DFT results

crystal & space group & system & functional & mean nearest-neighbour distance [Å] & slab thickness between the outermost nuclei [Å] & min. internuclear distance [Å] \\
\hline
MgHf$_{3}$Pt$_{2}$ (110) & Pmc2$_{1}$ & 7.8 Å film & r2SCAN meta-GGA & 2.649 & 6.982 & 2.551 \\